crystal & symmetry & system & theory & remark & result \\
\hline
a-InZnO (In:Zn = 1:2) & - & Zn atom (bonded to 4 O at 1.95 to 1.96 Å), quenched structure 3, no defects & r2SCAN with semicore states & such values missed their lab check; a learned potential made the glass & QCC C_Q for Zn-67 25.7 MHz \\
a free-standing (100) film of 6 cation layers cut from polar orthorhombic (Pca21) HfO2 & - & polar axis c, 1×2 cell, bare, doped with 1 Mg for Hf and 1 O vacancy per 51 Å² cell, dopants in the outermost cation layer & r2SCAN+rVV10 & not checked against measurements; the doped film is only metastable & mean Δ bond vector, doped vs undoped, in cation layer 1 from the dopant-side face 0.56 angstrom; mean Δ bond vector, doped vs undoped, in cation layer 2 from the dopant-side face 0.13 angstrom; mean Δ bond vector, doped vs undoped, in cation layer 3 from the dopant-side face 0.03 angstrom; mean Δ bond vector, doped vs undoped, in cation layer 4 from the dopant-side face 0.01 angstrom; mean Δ bond vector, doped vs undoped, in cation layer 5 from the dopant-side face 0.01 angstrom; mean Δ bond vector, doped vs undoped, in cation layer 6 from the dopant-side face 0.00 angstrom \\
a-In–Ga–Zn–O with cation ratio In:Ga:Zn = 1:2:1 & - & O atom (bonded to 3 Ga and 1 Zn; 3.58 Å from the defect) at interstitial H (charge +1; as a hydroxyl; nearest metals Ga at 2.3 Å, In at 2.6 Å, Ga at 2.8 Å, Ga at 2.8 Å and Ga at 2.9 Å) & DFT-r2SCAN & such values missed their lab check; a learned potential made the glass & ¹⁷O quadrupole coupling C_Q (eQV_zz/h) 3.11 MHz; EFG asymmetry parameter η 0.74 \\
anatase TiO2 with 3 B_Ti + 1 B_i per 16 f.u. & - & lowest-energy config. found, stress σ = 0, s.g. P1, ideal anatase axes a ≤ b & r2SCAN+rVV10 & not checked against measurements & a-axis length 3.801 angstrom; cell parameter along the b axis 3.817 angstrom; lattice parameter c 9.288 angstrom; volume per formula unit 33.66 Å³; largest cell-angle deviation Δθ_max from 90° 1.6 ° \\
regular C-C bond with added NH near the interface of SiO2 on the polar faces of 4H-SiC (model 4) & - & at a depth of 1.1 Å in 4H-SiC, measured from interface 1 between its Si face (0001) and SiO2 & DFT-HSE06 & one site in one model; a lower structure may be missing; the defect moves or rebonds away from this site; not checked against measurements & EB vs. free NH radical, positive if bound, constant charge 0 3.37 eV; binding energy (positive if bound) relative to a free NH radical (Fermi level at mid-gap of 4H-SiC) 3.37 eV; binding energy (positive if bound) relative to a free NH radical (Fermi level at the CBM of 4H-SiC) 3.37 eV \\
free-standing (011) slab of antipolar orthorhombic (Pbca) HfO2 with 8 cation layers & - & H2O adsorbed on both surfaces at 6 per 72 Å² each, indexed to lattice parameters 10.0, 5.2 and 5.0 Å & PBEsol on r2SCAN+rVV10 geometries & the same calculation in r2SCAN+rVV10 missed its lab check & E_surf (mean of both faces, relative to the crystal and free H2O at 0 K) -0.23 J/m^2; energy of adsorption on the initially bare film, per H2O (negative when energetically favoured) -1.527 eV \\
HfZrO4 & Pc & Al on Hf's site next to Sc on Hf's site, polar orthorhombic phase, Hf and Zr in alternate (001) planes, charge -1, spin 1/2, about C1 symmetry, nucleus: O with 1 Al at 1.91 Å, 1 Zr at 2.33 Å and 1 Sc at 2.58 Å, with the most spin & r2SCAN on HSE06 geometries & this charge is never the stable one & nuclear quadrupole coupling constant of ¹⁷O -11.5 MHz; net spin within the atom's Voronoi cell 0.714 electrons \\
cubic Rh & No. 225 & random distribution of Ag on the Rh sublattice, 12.0 defects per 100 lattice sites & LDA on PBEsol geometries & - & electronic density of states at the Fermi energy, N(EF) 1.3 states/(eV atom) \\
galena (PbS) & No. 225 & Sb_S center & r2SCAN+rVV10 with HSE06 band edges & this method missed its lab check & max. stable charge state q 0.00 e; lowest thermodynamically stable charge state -1 e \\
HI(ads) → H(ads) + I(ads) on Al/Rh-terminated RhAl(110) with a preadsorbed P coverage of 7.9 nm⁻² & - & 1.01 nm² of surface per periodic cell & RPBE//rev-vdW-DF2 & the layer has a lower arrangement that the search missed; the search may have missed a lower arrangement of the layer; no saddle, as the path falls straight to the products; a reactant or product has no intact minimum & apparent barrier along the proposed path, referenced to the gas-phase reactant 0.09 eV \\
a-InGaO (In:Ga = 2:1) & - & O atom (neighbours Ga at 1.89 Å (which has 4 O), Ga at 2.02 Å (5 O), In at 2.19 Å (7 O), In at 2.23 Å (6 O)), defect-free, melt-quenched sample 2, broadened by 1 eV, energy scale aligned to the experimental peak of ZnO & LAK with a full core hole on r2SCAN geometries & such values missed their lab check; a learned potential made the glass & oxygen K-edge XAS onset (0.25 Mb cross-section threshold) 532.31 eV; absorption-weighted mean photon energy ⟨E⟩ at the O K edge from 528 to 548 eV 538.82 eV; oxygen K-edge absorption peak energy (1st of 4 peaks) 534.5 eV; photon energy of O K-edge absorption peak 2 of 4 538.5 eV; energy position of peak 3 of 4 in the O K-edge absorption spectrum 541.5 eV; O K-edge XAS peak position (4th of 4 peaks) 545.8 eV \\
HO2⁻-mediated cleavage of the Si-N bond of the silicon nitride cluster model Si(NHSiH3)3-NH2 in water, the O-O bond of HO2⁻ staying intact & - & associative attack at 1 molar etchant, with 3 more water molecules included explicitly & ωB97M-V/C-PCM//B3LYP-D4 & this method missed its lab check; ωB97M-V's Si-N barriers are far below those from measured etch rates & Gibbs free energy barrier at 25 °C (largest rise from the reactants or any preceding minimum) 45.6 kJ/mol; log10 of the reaction rate per bond in 1/s from the Eyring equation at 25 °C with 1 M etchant 4.8 \\
α-quartz GeO2 & - & F_O–F_O complex, charge 0, atom: F with 1 Ge at 1.78 Å, part of the defect & r2SCAN ΔSCF & such values missed their lab check, which had only other elements & F 1s binding energy minus that of fluorine substituting for oxygen in charge state +1 -3.28 eV; initial-state F 1s binding-energy shift with respect to the F_O defect with charge +1 -3.26 eV; core-hole screening contribution to the F 1s binding-energy shift with respect to substitutional F_O with charge +1 -0.02 eV \\
Sr+Si co-substituted AlN in the zinc blende structure (cation site fractions: Sr 12.5%, Si 12.5%) & - & zero external stress, random alloy modelled by one Al36Sr6Si6N48 SQS & HSE06 on r2SCAN+rVV10 geometries & not checked against measurements & VBO vs. wurtzite phase, anion-site alignment -0.25 eV; conduction band minimum relative to that of the wurtzite phase, anion-aligned -0.25 eV \\
reaction [As(C4H3O6)(OH)3]⁻(aq) ⇌ [As(C4H2O6)(OH)3]²⁻(aq) + H⁺(aq) & - & ligand, in any protonation state: L-tartrate & ωB97M-V/SMD//B3LYP-D4 with 12 explicit outer waters & this method missed its lab check; the method's mean absolute error on like measurements is 1.6 log units & acidity constant pK_a at 25 °C 2.8; standard free energy of reaction (ΔG°_r, 25 °C) 16.1 kJ/mol \\
pristine (10-10)-oriented slab of wurtzite-phase ZnO & - & Ge atom (in GeH3; bonded to 3 H, and to O of the surface) of reacted GeH4 (split into GeH3 (on O) and H (on Zn)), coverage 0.75 × 10¹⁴ cm⁻² & PBEsol ΔSCF on r2SCAN+rVV10 geometries & its lab check passed, but had no case like this; a 3p hole stands in for the 3d one; other products may be lower & Ge 3d5/2 core ionization energy (relative to the vacuum level of the surface with no adsorbate, calibrated using one experimental peak) 36.39 eV \\
(111)-oriented polar orthorhombic ZrO2 (space group Pca2_1) between short-circuited (0001)-oriented ruthenium electrodes & - & 6 cation planes thick, hcp Ru strained to fit the film, abrupt single-domain model, polarization counted from cubic fluorite, with 1 O added for each outermost cation at its top interface, polarized toward the top interface, planes counted from the interface that the polarization points away from & r2SCAN+rVV10 & not checked against measurements & plane-resolved DOS at E = EF in cation plane no. 1 0.074 per eV per cation; plane-resolved DOS at E = EF in cation plane no. 2 0.0039 per eV per cation; plane-resolved DOS at E = EF in cation plane no. 3 0.00018 per eV per cation; plane-resolved DOS at E = EF in cation plane no. 4 5.4e-05 per eV per cation; plane-resolved DOS at E = EF in cation plane no. 5 0.00069 per eV per cation; plane-resolved DOS at E = EF in cation plane no. 6 0.014 per eV per cation \\
fluorinated α-Al2O3(0001) with 10.2 F/nm² & - & ligand transfer F* + B(CH3)3 → CH3* + BF(CH3)2, which hands CH3 to a top Al atom (originally bonded to 2 O and 2 F), simulation cell with a 1.37 nm² cross-section parallel to the surface & RPBE//r2SCAN+rVV10 & not checked against measurements; the starting site has a lower form & adsorption energy before reaction (negative if bound) 0.50 eV; reaction energy at infinite separation of both reactants and products 0.09 eV; reaction energy with products still adsorbed, relative to the separated reactants 0.69 eV; desorption energy (E_des) of the gas-phase product -0.59 eV \\
Zn-doped polar orthorhombic Hf0.5Zr0.5O2 (Pca2₁) with Zn on 3.12% of cation sites and charge-compensating vacancies on 1.56% of O sites & - & (111) film, -2% epitaxial strain, one Zr16Hf15ZnO63 SQS supercell & DFT-PBEsol & not checked against measurements & calculated band gap Eg (counting any defect levels) 3.56 eV \\
reaction Ru(CH3)Cp(CO)2* + O* → Ru(cyclo[CCHCHCHCH])(CH3)(CO)2* + OH* on Ru(0001) precovered with 10.1 O per nm² & - & 1.59 nm² of surface per periodic cell & harmonic transition-state theory on rev-vdW-DF2 & this method missed its lab check on clean surfaces' barriers; may be too fast, as any rise to the separated fragments isn't counted & log10 of the forward rate coefficient in s⁻¹ per surface site at 200 °C, for unit coverages of the reactants 2.3; log10 of the forward rate coefficient in s⁻¹ per surface site at 300 °C, for unit coverages of the reactants 4.6; log10 of the forward rate coefficient in s⁻¹ per surface site at 400 °C, for unit coverages of the reactants 6.2 \\
bixbyite In2O3 & No. 206 & N_O–Al_In complex, charge +2, spin 1/2, on the In site with 6 O at a mean 2.19 Å, about C1 symmetry, nucleus: In with 5 O at 2.10 to 2.17 Å, 3.04 Å from the atom with the most spin & DD-PBE0 on HSE06 geometries & - & e²Qq/h of ¹¹⁵In 328 MHz; net spin within the atom's Voronoi cell 0.011 electrons \\
Zn2SiO4 with an amorphous structure & - & reaction Si-O + NH3 → Si-NH2 + H-O of one molecule with one Si-O bond, local geometry of one site picked for a low-energy final state: 1.65 Å bond from the attacked Si (4 O ligands) to the leaving O (bound to 1 Si and 2 Zn, angles to the bond 119° and 123°) & r2SCAN+rVV10 & barely checked against measurements; a learned potential made the glass; other bonds change too; probably about 0.2 eV too low, to judge by coupled cluster on molecules; the search is unsure in glasses with a metal; includes the molecule's move from another atom, where it may react more easily & activation barrier ΔE‡ referenced to the molecule's most stable precursor state at the bond 0.35 eV \\
GaN & - & W_i center, charge +2, spin 1, about Cs symmetry, nucleus: Ga with 4 N at 1.89 to 2.05 Å and 1 Ga at 2.62 Å, 3.25 Å from the atom with the most spin, mean of 2 alike & DD-PBE0 on HSE06 geometries & the isotropic part lacks core polarization & Fermi contact term for ⁶⁹Ga 34.1 MHz; axial hyperfine coupling constant b of ⁶⁹Ga (with A∥ = a + 2b) 1.60 MHz \\
reaction Ir(EtCp)(chd)* + O* → Ir(chd)* + cyclo[C(CH2CH3)(O)CHCHCHCH]* on Ir(211) & - & chd: 1,3-cyclohexadiene & harmonic transition-state theory on rev-vdW-DF2 & this method missed its lab check on barriers; an adsorbate's ring lies on the surface, and has nearly left its metal; a much lower path may exist; only an estimate, as no saddle converged & log10 of the forward rate coefficient in s⁻¹ per surface site at 200 °C, for unit coverages of the reactants -28.2; log10 of the forward rate coefficient in s⁻¹ per surface site at 300 °C, for unit coverages of the reactants -21.1; log10 of the forward rate coefficient in s⁻¹ per surface site at 400 °C, for unit coverages of the reactants -16.0 \\